Computed values

1. Al₃NbPt₁₂ (P4/mmm, tetragonal), Cd replacing Al (Cd_Al) (site 2 of 2), 1 in 6: v2-sregTM density of states within about 0.4 eV of the Fermi energy 0.506 states/eV per atom
2. PPd₆Sb₂ (P6̄2m, hexagonal), (101̄0) surface, 6.0 Å film: HSE06 density of states within about 0.2 eV of the Fermi energy 0.220 states/eV per atom